Calculated properties

SiF$_{2}$N(CH$_{3}$)$_{2}$* on NiSi(010) (Ni/Si termination, cell with b < a < c) by RPBE//rev-vdW-DF2 (remark: the same calculation in rev-vdW-DF2 missed its lab check) -> formation energy referenced to gas-phase CH$_{4}$, NH$_{3}$, SiH$_{4}$, HF and H$_{2}$ -0.68 eV
CH$_{2}$NHC adsorbate on Ir(111) by r²SCAN+rVV10//rev-vdW-DF2 (remark: the same calculation in rev-vdW-DF2 missed its lab check) -> formation energy referenced to gas-phase CH$_{4}$, NH$_{3}$ and H$_{2}$ 2.14 eV
Al(C2H5)3I adsorbed on Al-terminated γ-TiAl(110) by rev-vdW-DF2 (remark: this method missed its lab check) -> formation energy ΔE$_{f}$ with respect to solid aluminum and gaseous CH$_{4}$, HI and H$_{2}$ 2.00 eV
N on O's site in amorphous In-Ga-Zn oxide (In:Ga:Zn = 3:2:1), at an O site originally bonded to Ga at 1.98 Å, Ga at 2.11 Å, In at 2.12 Å, In at 2.19 Å, Fermi level at the conduction band minimum, against ½N2 and ½O2 by hybrid DFT (HSE06) (remark: a learned potential made the glass; not checked against measurements, and a related check on crystals missed; one site in one model) -> formation energy of the defect in the +1 charge state 5.95 eV, formation energy of the defect in the -1 charge state 3.80 eV